## beta-silicon nitride in P63/m, C_Si-C_Si, charge -1, spin 1/2, about C1 symmetry, nucleus: N with 1 C at 1.47 Å and 2 Si at 1.76 to 1.78 Å, 1.47 Å from the atom with the most spin
r2SCAN on HSE06 geometries results
remark: this charge is never the stable one
quadrupole coupling eQVzz/h of ¹⁴N: -3.89 MHz
net spin on the atom (in its Voronoi cell): 0.036 electrons